Calculations on a neutral vacant strontium site (Va<sub>Sr</sub>) in Ir<sub>2</sub>CaSrSi<sub>2</sub> (P4mm, tetragonal) (24-site supercell, all Δμ = 0 relative to the elemental phases) with optB88-vdW (remark: doubtful: it includes the strain energy of another functional's geometry) yield a formation energy of 2.5 eV.
Calculations on Co substituting for Cu (site 1 of 3) in Mg2HfCu9 (R-3m) (1 in 36) with SevenNet-l3i5 (machine-learned potential) yield a ΔE<sub>sub</sub> of 0.4 eV.